First-principles data

Within WC, Li3Ta2NbCo3Al3 (Imm2) (remark: doubtful: it includes the strain energy of another functional's geometry) is found to have an energy of mixing from LiTaCoAl and LiNbCoAl in the F-43m structure of -0.306 meV/atom.